{"compound": "Nd5TeSe4", "space_group": "C2/m", "method": "r2SCAN+rVV10", "crystallographic density Dx [g/cm³]": 7.08, "E_compound − E_competing phases [meV/atom]": 20, "DOS at EF [per eV per atom]": 0.49}
{"compound": "Rb4OBr2", "space_group": "I4/mmm", "method": "r2SCAN+rVV10", "crystallographic density Dx [g/cm³]": 3.47, "E_compound − E_competing phases [meV/atom]": 17, "crystal binding energy relative to isolated atoms [eV atom⁻¹]": 2.92}
{"compound": "Ge4STe3", "space_group": "P2/c, #13", "method": "r2SCAN+rVV10", "crystallographic density Dx [g/cm³]": 5.70, "E_compound − E_competing phases [meV/atom]": 79, "crystal binding energy relative to isolated atoms [eV atom⁻¹]": 3.40}
{"compound": "AgAsIn2Se2", "space_group": "I-4m2, #119", "method": "r2SCAN+rVV10", "crystallographic density Dx [g/cm³]": 5.68, "E_compound − E_competing phases [meV/atom]": 15, "crystal binding energy relative to isolated atoms [eV atom⁻¹]": 3.26}
{"compound": "cubic O8Ti3Zn2", "method": "r2SCAN meta-GGA", "crystallographic density Dx [g/cm³]": 4.55, "E_compound − E_competing phases [meV/atom]": -12, "crystal binding energy relative to isolated atoms [eV atom⁻¹]": 5.88, "lab value": "density 4.52 g/cm³ (ordered spinel, X-ray density)"}
{"compound": "Au4GeMg5", "space_group": "C2/m, #12", "method": "r2SCAN meta-GGA", "crystallographic density Dx [g/cm³]": 9.21, "E_compound − E_competing phases [meV/atom]": 50, "crystal binding energy relative to isolated atoms [eV atom⁻¹]": 3.10, "DOS at EF [per eV per atom]": 0.27}
{"compound": "Cu5GePt2", "space_group": "Pbam, #55", "method": "r2SCAN meta-GGA", "crystallographic density Dx [g/cm³]": 12.57, "E_compound − E_competing phases [meV/atom]": 15, "crystal binding energy relative to isolated atoms [eV atom⁻¹]": 4.52, "DOS at EF [per eV per atom]": 0.36}
{"compound": "KSe4Tb", "space_group": "P4/nbm, #125", "method": "r2SCAN+rVV10", "crystallographic density Dx [g/cm³]": 5.37, "E_compound − E_competing phases [meV/atom]": -3}
{"compound": "LaMoO4", "space_group": "C2/c, #15", "method": "r2SCAN+U", "crystallographic density Dx [g/cm³]": 6.01, "E_compound − E_competing phases [meV/atom]": 10}
{"compound": "MgRh2Y2", "space_group": "Immm, #71", "method": "r2SCAN meta-GGA", "crystallographic density Dx [g/cm³]": 6.51, "E_compound − E_competing phases [meV/atom]": 2, "crystal binding energy relative to isolated atoms [eV atom⁻¹]": 4.91, "DOS at EF [per eV per atom]": 0.52}
{"compound": "ErPPt", "space_group": "P-6m2, #187", "method": "r2SCAN meta-GGA", "crystallographic density Dx [g/cm³]": 11.76, "E_compound − E_competing phases [meV/atom]": -69, "DOS at EF [per eV per atom]": 0.34}
{"compound": "Ba24CaO36Sr11", "space_group": "Pmm2, #25", "method": "r2SCAN0", "crystallographic density Dx [g/cm³]": 5.75, "E_compound − E_competing phases [meV/atom]": 29}
{"compound": "AlFe6Ga2", "space_group": "P-3m1, #164", "method": "r2SCAN meta-GGA", "crystallographic density Dx [g/cm³]": 7.49, "E_compound − E_competing phases [meV/atom]": 3, "crystal binding energy relative to isolated atoms [eV atom⁻¹]": 4.30, "DOS at EF [per eV per atom]": 0.32}
{"compound": "Cl48K7NaRb16Rh8", "space_group": "P-3m1, #164", "method": "HSEsol", "crystallographic density Dx [g/cm³]": 2.74, "E_compound − E_competing phases [meV/atom]": 5}
{"compound": "HfTa2Se6", "space_group": "C2/m", "method": "rev-vdW-DF2", "crystallographic density Dx [g/cm³]": 8.25, "E_compound − E_competing phases [meV/atom]": 31, "DOS at EF [per eV per atom]": 0.53}
{"compound": "Pb3S4Sr", "space_group": "Pm-3m, #221", "method": "r2SCAN+rVV10", "crystallographic density Dx [g/cm³]": 6.57, "E_compound − E_competing phases [meV/atom]": -3, "crystal binding energy relative to isolated atoms [eV atom⁻¹]": 4.08}
{"compound": "GeHg2O4", "space_group": "Pnma, #62", "method": "r2SCAN meta-GGA", "crystallographic density Dx [g/cm³]": 7.52, "E_compound − E_competing phases [meV/atom]": 98, "crystal binding energy relative to isolated atoms [eV atom⁻¹]": 3.22}
{"compound": "Nb7Co6", "space_group": "R-3m", "method": "r2SCAN meta-GGA", "crystallographic density Dx [g/cm³]": 8.92, "E_compound − E_competing phases [meV/atom]": 41, "crystal binding energy relative to isolated atoms [eV atom⁻¹]": 5.72, "DOS at EF [per eV per atom]": 0.94}
{"compound": "CaHf4O12Sr3", "space_group": "Pm, #6", "method": "r2SCAN+rVV10", "crystallographic density Dx [g/cm³]": 7.54, "E_compound − E_competing phases [meV/atom]": 8, "crystal binding energy relative to isolated atoms [eV atom⁻¹]": 7.16}
{"compound": "Ba8O2Pt", "space_group": "C2/m, #12", "method": "r2SCAN meta-GGA", "crystallographic density Dx [g/cm³]": 4.73, "E_compound − E_competing phases [meV/atom]": 128, "crystal binding energy relative to isolated atoms [eV atom⁻¹]": 3.61, "DOS at EF [per eV per atom]": 0.76}
{"compound": "GeNaO4Sm", "space_group": "Pnma, #62", "method": "HSE06 hybrid DFT", "crystallographic density Dx [g/cm³]": 5.05, "E_compound − E_competing phases [meV/atom]": -29, "lab value": "GeNaO4Sm (Pna21): density 5.13 g/cm³ (single crystal, X-ray density, X-ray diffraction)"}
{"compound": "AuGeLa", "space_group": "P6_3mc, #186", "method": "r2SCAN+rVV10", "crystallographic density Dx [g/cm³]": 9.59, "E_compound − E_competing phases [meV/atom]": -44, "crystal binding energy relative to isolated atoms [eV atom⁻¹]": 5.01, "DOS at EF [per eV per atom]": 0.19}
{"compound": "Ni2Ti5Zn4", "space_group": "Pbam, #55", "method": "r2SCAN meta-GGA", "crystallographic density Dx [g/cm³]": 6.43, "E_compound − E_competing phases [meV/atom]": -4, "crystal binding energy relative to isolated atoms [eV atom⁻¹]": 3.84, "DOS at EF [per eV per atom]": 0.65}
{"compound": "Ca7PbZn24O32", "space_group": "P1", "method": "B3LYP", "crystallographic density Dx [g/cm³]": 4.89, "E_compound − E_competing phases [meV/atom]": 91}
{"compound": "Ag2GeHgS2Te2", "space_group": "P1, #1", "method": "r2SCAN meta-GGA", "crystallographic density Dx [g/cm³]": 6.13, "E_compound − E_competing phases [meV/atom]": 46, "crystal binding energy relative to isolated atoms [eV atom⁻¹]": 2.76}
{"compound": "Ac3InS6", "space_group": "Cmc2_1, #36", "method": "r2SCAN+rVV10", "crystallographic density Dx [g/cm³]": 5.63, "E_compound − E_competing phases [meV/atom]": 17, "crystal binding energy relative to isolated atoms [eV atom⁻¹]": 5.38}
{"compound": "Ta3SeI3Br4", "space_group": "P3m1", "method": "rev-vdW-DF2", "crystallographic density Dx [g/cm³]": 7.12, "E_compound − E_competing phases [meV/atom]": 16}
{"compound": "N4Ta2Zn", "space_group": "Fd-3m, #227", "method": "r2SCAN meta-GGA", "crystallographic density Dx [g/cm³]": 9.66, "E_compound − E_competing phases [meV/atom]": 30, "crystal binding energy relative to isolated atoms [eV atom⁻¹]": 6.21}
{"compound": "Hf3Se2", "space_group": "P63/mmc", "method": "r2SCAN+rVV10", "crystallographic density Dx [g/cm³]": 11.49, "E_compound − E_competing phases [meV/atom]": -1, "crystal binding energy relative to isolated atoms [eV atom⁻¹]": 6.22, "DOS at EF [per eV per atom]": 0.21}
{"compound": "P2Ru3", "space_group": "P-3, #147", "method": "r2SCAN meta-GGA", "crystallographic density Dx [g/cm³]": 8.78, "crystal binding energy relative to isolated atoms [eV atom⁻¹]": 5.69, "DOS at EF [per eV per atom]": 0.446}
{"compound": "Ca2IrMnO6", "space_group": "P2_1/c, #14", "method": "r2SCAN meta-GGA", "crystallographic density Dx [g/cm³]": 6.44, "E_compound − E_competing phases [meV/atom]": 32, "crystal binding energy relative to isolated atoms [eV atom⁻¹]": 5.39, "DOS at EF [per eV per atom]": 0.09}
{"compound": "BaCuS3Y", "space_group": "Cmcm, #63", "method": "r2SCAN+rVV10", "crystallographic density Dx [g/cm³]": 4.69, "E_compound − E_competing phases [meV/atom]": -62, "crystal binding energy relative to isolated atoms [eV atom⁻¹]": 5.33}